Crystal & Space group & Theory & Modulus of rigidity (G) [GPa] & Elastic modulus [GPa] \\
\hline
κ-Fe₃AlC & - & DFT (PBEsol) & 144 & 360 \\
Zr(HPO₄)F₂ & P2, No. 3 & r2SCAN+rVV10 & 27 & 68 \\
ScHfPt₆ & R3̄m, No. 166 & r2SCAN meta-GGA & 95 & 250 \\
CoRhIn₂ & Fm3̄m, No. 225 & r2SCAN meta-GGA & 58 & 153 \\
titanium diselenide & Fd3̄m, No. 227 & r2SCAN+rVV10 & 29 & 72 \\
CoPt3 & P-6m2 & r2SCAN meta-GGA & 65 & 179 \\
Ag₃Ni₂O₆ & C2/m, No. 12 & r2SCAN meta-GGA & 32 & 88 \\
Ag₂BiXeF₁₁ & C2/c, No. 15 & r2SCAN+rVV10 & 13 & 34 \\
ordered Mg₀.₅Zn₀.₅O & P3m1, No. 156 & r2SCAN meta-GGA & 46 & 125 \\
lithium hexafluoroantimonate & R3̄, No. 148 & r2SCAN meta-GGA & 20 & 45 \\
FePSe & P2₁/c, No. 14 & r2SCAN meta-GGA & 126 & 293 \\
SrCaCrTiO₆ & P4₂/n, No. 86 & r2SCAN+U & 111 & 280 \\
Sn₃Te₂S₁₀ & C2/m, No. 12 & r2SCAN+rVV10 & 18 & 47 \\
Rb₂CuPd₂S₄ & Fmmm, No. 69 & r2SCAN+rVV10 & 10 & 26 \\
Cu₄ZnS₃ & C2, No. 5 & r2SCAN meta-GGA & 27 & 74 \\
magnesium hafnate & R3̄, No. 148 & r2SCAN meta-GGA & 82 & 211 \\
HfTi₃Fe₂Pd₃Sn₄ & P4₂mc, No. 105 & r2SCAN meta-GGA & 58 & 151 \\
Pt₂Sn & I4/mmm, No. 139 & r2SCAN+rVV10 & 41.9 & 117 \\
NiRuSbO₆ & Cmmm, No. 65 & r2SCAN+U & 93 & 242 \\
KNbSe2 & Cm & r2SCAN+rVV10 & 33 & 84 \\
Ti₃B₅C & P6̄2m, No. 189 & r2SCAN meta-GGA & 244 & 562 \\
RaOs₂O₆ & P2₁2₁2₁, No. 19 & r2SCAN meta-GGA & 71 & 174 \\
2H-niobium ditelluride & - & r2SCAN+rVV10 & 22 & 53 \\
LiMn4Ir2Pt4Cu & P4/mmm & r2SCAN meta-GGA & 81 & 211 \\